The reaction O-H* + NiCp2 → O-Ni(C5H5)* + CpH (NiCp2 = bis(cyclopentadienyl)nickel) at a full inhibitor layer of (dimethylamino)trimethylsilane (bound by SiMe3(NMe2) + H* → SiC3H9* + C2H7N; 0.7 per nm²) on methylated amorphous SiO2 (a model of SiOCH), with 2.8 Si-CH3 and 1.4 OH per nm² (1.45 nm² cell) was studied in r2SCAN+rVV10 (remark: one patch of a glass that a learned potential made; the slab may have a lower form), where its Bader charge of the reacting O atom at the transition state equals -1.44 e, its Bader charge of the reacting H atom at the transition state equals 0.45 e, its Bader charge of the reacting Ni atom at the transition state equals 0.84 e and its Bader charge of the reacting C atom at the transition state equals -0.18 e.
Within transition-state theory on ωB97M-V//r2SCAN+rVV10, the reaction HfCl4 → HfCl4* (between the inhibitors) at a full inhibitor layer of aniline (bound by aniline → aniline*; 3.3 per nm²), less one molecule per cell, on HfO$_2$ (amorphous, 6.7 surface F per nm²) (1.19 nm² cell, gas at 10 Pa) (remark: not checked against measurements; a lower path may exist; from a constrained structure, not a true saddle; one patch of a glass that a learned potential made; the product can fall back, so it assumes a further step that takes 1 s; the slab has a lower form; the top may be a constrained point on the way into the layer; with estimated vibrations) is found to have a log10 of the net rate per site in s⁻¹, ignoring competing reactions (150 °C) of 4.1, a log10 of the net rate per site in s⁻¹, ignoring competing reactions (250 °C) of 4.0 and a log10 of the net rate per site in s⁻¹, ignoring competing reactions (350 °C) of 2.3.
Within transition-state theory on optB88-vdW//r2SCAN+rVV10, Co(CO)3(NO) adsorbed on a full inhibitor layer of (dimethylamino)trimethylsilane (bound by SiMe3(NMe2) → SiC5H14N* + ½ H2; 1.9 per nm²) on clean Ru(0001) (1.57 nm² cell) (remark: not checked against measurements; it binds more strongly between the inhibitors; with estimated vibrations) is found to have a log10 of the rate constant of molecular desorption in s⁻¹ (150 °C) of 12.2.
Within r2SCAN+rVV10, HfCl4 adsorbed on a full inhibitor layer of 1-octanethiol (bound by OctSH → C8H17S* + ½ H2; 6.1 per nm²) on bare W(110) (1.48 nm² cell) (remark: not checked against measurements) is found to have a molecular adsorption energy (negative if bound) of -0.29 eV.
The reaction Co(CO)3(NO) → O* + C3CoNO3* at a full inhibitor layer of aniline (bound by aniline → C6H6N* + ½ H2; 4.5 per nm²) on clean TiN(100) (1.78 nm² cell, gas at 10 Pa) was studied in transition-state theory on rev-vdW-DF2//r2SCAN+rVV10 (remark: not checked against measurements; with estimated vibrations), where its Arrhenius activation energy of the reaction from the adsorbed state (250 °C) equals 2.41 eV, its log10 of the rate constant of the reaction from the adsorbed state in s⁻¹ (250 °C) equals -12.6, its log10 of the reverse rate constant in s⁻¹ (250 °C) equals -2.2 and its log10 of the reaction probability per collision (250 °C) equals -28.1.
The reaction Ru(tmm)(CO)3 → Ru(tmm)(CO)2* + CO* (Ru(tmm)(CO)3 = tricarbonyl(trimethylenemethane)ruthenium) at a full inhibitor layer of 1,2,4-triazole (bound by triazole → C2H2N3* + ½ H2; 5.4 per nm²) on clean Cu(111) (1.48 nm² cell) was studied in r2SCAN+rVV10 (remark: not checked against measurements; a spectator ligand has slipped on or left its metal; the inhibitors move aside, over an unknown barrier), where its transition-state energy (relative to the separated reactants) equals 1.74 eV, its activation barrier (from the adsorbed state) equals 2.20 eV and its shift of the transition-state energy by the inhibitor (inhibited less uninhibited surface, each at its best site) equals 2.36 eV.